compound, system, theory, remark, result
a-In-Ga-O (cation ratio In:Ga = 1:2), "O atom (neighbours Ga at 1.81 Å (which has 4 O), Ga at 1.89 Å (6 O), In at 2.03 Å (5 O); 2.52 Å from the defect) at an O vacancy (charge 0; the missing O was bonded to 2 In and 2 Ga; nearest metals Ga at 1.8 Å, In at 1.8 Å, Ga at 2.2 Å, In at 2.8 Å and Ga at 3.5 Å), 1 eV broadening, energies calibrated against the measured ZnO peak", r2SCAN with half a core hole, not checked against measurements; a learned potential made the glass; includes a lasting rearrangement of the glass, peak cross-section of the O K-edge absorption (1st of 2 peaks) 0.73 Mb; peak cross-section of the O K-edge absorption (2nd of 2 peaks) 1.11 Mb
a-InGaZnO4 at a low density of 4.75 g/cm³, "mean spectrum of 8 random O atoms, defect-free quenched configuration #6, spectral broadening 1 eV, measured ZnO peak used as the energy calibration standard", r2SCAN with half a core hole, not checked against measurements; a learned potential made the glass, peak cross-section of the O K-edge absorption (1st of 2 peaks) 0.90 Mb; peak cross-section of the O K-edge absorption (2nd of 2 peaks) 0.90 Mb
a-Ga-Zn-O (cation ratio Ga:Zn = 1:5), "O atom (neighbours Ga at 1.77 Å (which has 3 O), Zn at 1.96 Å (4 O), Zn at 2.02 Å (4 O); 1.86 Å from the defect) at an O vacancy (charge +2; the missing O was bonded to 1 Ga and 2 Zn; nearest metals Zn at 2.0 Å, Ga at 2.0 Å, Zn at 2.5 Å, Zn at 3.2 Å and Ga at 3.2 Å), 1 eV broadening, energies calibrated against the measured ZnO peak", LAK with a full core hole on r2SCAN geometries, not checked against measurements; a learned potential made the glass, peak cross-section of the O K-edge absorption (1st of 5 peaks) 0.79 Mb; peak cross-section of the O K-edge absorption (2nd of 5 peaks) 0.75 Mb; peak cross-section of the O K-edge absorption (3rd of 5 peaks) 0.89 Mb; peak cross-section of the O K-edge absorption (4th of 5 peaks) 0.43 Mb; peak cross-section of the O K-edge absorption (5th of 5 peaks) 0.55 Mb
a-In–Ga–Zn–O with cation ratio In:Ga:Zn = 1:1:4, "O atom (neighbours Ga at 1.86 Å (which has 4 O), Zn at 1.93 Å (4 O), In at 2.13 Å (3 O); 2.64 Å from the defect) at an O vacancy (charge 0; the missing O was bonded to 1 In and 2 Zn; nearest metals Zn at 1.6 Å, Zn at 1.7 Å, In at 1.8 Å, Zn at 2.8 Å and In at 3.0 Å), 1 eV broadening, energies calibrated against the measured ZnO peak", LAK with a full core hole on r2SCAN geometries, not checked against measurements; a learned potential made the glass, peak cross-section of the O K-edge absorption (1st of 2 peaks) 1.12 Mb; peak cross-section of the O K-edge absorption (2nd of 2 peaks) 0.40 Mb
a-Ga-Zn-O (cation ratio Ga:Zn = 1:2), "O atom (neighbours Ga at 1.90 Å (which has 4 O), Ga at 2.00 Å (5 O), Zn at 2.03 Å (4 O), Zn at 2.09 Å (4 O)), defect-free quenched configuration #4, spectral broadening 1 eV, measured ZnO peak used as the energy calibration standard", r2SCAN with a full core hole, not checked against measurements; a learned potential made the glass, peak cross-section of the O K-edge absorption (1st of 2 peaks) 1.06 Mb; peak cross-section of the O K-edge absorption (2nd of 2 peaks) 1.00 Mb
a-In-Zn-O (cation ratio In:Zn = 5:1), "O atom (neighbours In at 2.03 Å (which has 5 O), In at 2.06 Å (5 O), In at 2.12 Å (5 O)), defect-free quenched configuration #5, spectral broadening 1 eV, measured ZnO peak used as the energy calibration standard", r2SCAN with a full core hole, not checked against measurements; a learned potential made the glass, peak cross-section of the O K-edge absorption (1st of 2 peaks) 1.06 Mb; peak cross-section of the O K-edge absorption (2nd of 2 peaks) 0.76 Mb
a-In-Ga-O (cation ratio In:Ga = 3:1), "O atom (neighbours Ga at 1.88 Å (which has 4 O), Ga at 1.89 Å (4 O), In at 2.23 Å (6 O)), defect-free quenched configuration #5, spectral broadening 1 eV, measured ZnO peak used as the energy calibration standard", r2SCAN with half a core hole, not checked against measurements; a learned potential made the glass, peak cross-section of the O K-edge absorption (1st of 2 peaks) 1.24 Mb; peak cross-section of the O K-edge absorption (2nd of 2 peaks) 0.80 Mb
a-In–Ga–Zn–O with cation ratio In:Ga:Zn = 2:1:3, "O atom (neighbours Ga at 1.88 Å (which has 4 O), Ga at 1.90 Å (5 O), Zn at 1.96 Å (4 O)), defect-free quenched configuration #3, spectral broadening 1 eV, measured ZnO peak used as the energy calibration standard", LAK with a full core hole on r2SCAN geometries, not checked against measurements; a learned potential made the glass, peak cross-section of the O K-edge absorption (1st of 2 peaks) 1.05 Mb; peak cross-section of the O K-edge absorption (2nd of 2 peaks) 0.84 Mb
a-Ga-Zn-O (cation ratio Ga:Zn = 1:1), "O atom (neighbours Ga at 1.85 Å (which has 4 O), Ga at 1.94 Å (4 O), Ga at 2.00 Å (5 O), Zn at 2.13 Å (4 O); 3.28 Å from the defect) at an O vacancy (charge +2; the missing O was bonded to 2 Ga and 1 Zn; nearest metals Ga at 2.7 Å, Ga at 3.2 Å, Ga at 3.3 Å, Zn at 3.4 Å and Ga at 3.5 Å), 1 eV broadening, energies calibrated against the measured ZnO peak", r2SCAN with half a core hole, not checked against measurements; a learned potential made the glass; includes a lasting rearrangement of the glass, peak cross-section of the O K-edge absorption (1st of 4 peaks) 1.65 Mb; peak cross-section of the O K-edge absorption (2nd of 4 peaks) 0.93 Mb; peak cross-section of the O K-edge absorption (3rd of 4 peaks) 0.85 Mb; peak cross-section of the O K-edge absorption (4th of 4 peaks) 0.82 Mb
a-Ga-Zn-O (cation ratio Ga:Zn = 5:1), "O atom (neighbours Ga at 1.86 Å (which has 4 O), Ga at 1.91 Å (4 O), Ga at 2.06 Å (5 O); 1.6 Å from the defect) at an O vacancy (charge +2; the missing O was bonded to 2 Ga and 1 Zn; nearest metals Ga at 2.0 Å, Ga at 2.1 Å, Zn at 2.5 Å, Ga at 3.6 Å and Zn at 3.7 Å), 1 eV broadening, energies calibrated against the measured ZnO peak", r2SCAN with half a core hole, not checked against measurements; a learned potential made the glass, peak cross-section of the O K-edge absorption (1st of 4 peaks) 1.32 Mb; peak cross-section of the O K-edge absorption (2nd of 4 peaks) 0.77 Mb; peak cross-section of the O K-edge absorption (3rd of 4 peaks) 0.70 Mb; peak cross-section of the O K-edge absorption (4th of 4 peaks) 0.57 Mb
amorphous Ga2O3 (a-Ga2O3), "O atom (neighbours Ga at 1.79 Å (which has 4 O), Ga at 1.82 Å (5 O)), defect-free quenched configuration #6, spectral broadening 1 eV, measured ZnO peak used as the energy calibration standard", LAK with a full core hole on r2SCAN geometries, not checked against measurements; a learned potential made the glass, peak cross-section of the O K-edge absorption (the only peak) 1.02 Mb
amorphous In2O3 (a-In2O3), "O atom (neighbours In at 2.11 Å (which has 5 O), In at 2.19 Å (6 O), In at 2.31 Å (6 O), In at 2.34 Å (6 O), In at 2.62 Å (6 O); 2.44 Å from the defect) at an O vacancy (charge +2; the missing O was bonded to 3 In; nearest metals In at 2.2 Å, In at 2.3 Å, In at 2.4 Å, In at 3.1 Å and In at 3.2 Å), 1 eV broadening, energies calibrated against the measured ZnO peak", r2SCAN with a full core hole, not checked against measurements; a learned potential made the glass, peak cross-section of the O K-edge absorption (1st of 2 peaks) 1.15 Mb; peak cross-section of the O K-edge absorption (2nd of 2 peaks) 0.89 Mb
a-In–Ga–Zn–O with cation ratio In:Ga:Zn = 2:2:1, "mean spectrum of 8 random O atoms, defect-free quenched configuration #8, spectral broadening 1 eV, measured ZnO peak used as the energy calibration standard", r2SCAN with a full core hole, not checked against measurements; a learned potential made the glass, peak cross-section of the O K-edge absorption (1st of 2 peaks) 0.92 Mb; peak cross-section of the O K-edge absorption (2nd of 2 peaks) 0.91 Mb
amorphous In-Ga-Zn oxide (In:Ga:Zn = 5:1:6), "O atom (neighbours Zn at 2.01 Å (which has 4 O), In at 2.09 Å (4 O), In at 2.24 Å (5 O), In at 2.28 Å (6 O); 2.61 Å from the defect) at an O vacancy (charge 0; the missing O was bonded to 3 In and 1 Zn; nearest metals Zn at 1.6 Å, In at 2.1 Å, In at 2.3 Å, In at 2.8 Å and In at 2.9 Å), 1 eV broadening, energy scale calibrated to ZnO's measured peak", r2SCAN with half a core hole, not checked against measurements; a learned potential made the glass, peak cross-section of the O K-edge absorption (1st of 4 peaks) 1.20 Mb; peak cross-section of the O K-edge absorption (2nd of 4 peaks) 0.56 Mb; peak cross-section of the O K-edge absorption (3rd of 4 peaks) 0.51 Mb; peak cross-section of the O K-edge absorption (4th of 4 peaks) 0.45 Mb
a-In–Ga–Zn–O with cation ratio In:Ga:Zn = 3:2:1, "O atom (neighbours Ga at 2.07 Å (which has 5 O), In at 2.13 Å (6 O), In at 2.16 Å (6 O), In at 2.27 Å (6 O)), defect-free quenched configuration #7, spectral broadening 1 eV, measured ZnO peak used as the energy calibration standard", LAK with a full core hole on r2SCAN geometries, not checked against measurements; a learned potential made the glass, peak cross-section of the O K-edge absorption (1st of 2 peaks) 0.98 Mb; peak cross-section of the O K-edge absorption (2nd of 2 peaks) 0.82 Mb
a-Ga-Zn-O (cation ratio Ga:Zn = 2:1), "mean spectrum of 8 random O atoms, defect-free quenched configuration #5, spectral broadening 1 eV, measured ZnO peak used as the energy calibration standard", r2SCAN with half a core hole, not checked against measurements; a learned potential made the glass, peak cross-section of the O K-edge absorption (the only peak) 1.24 Mb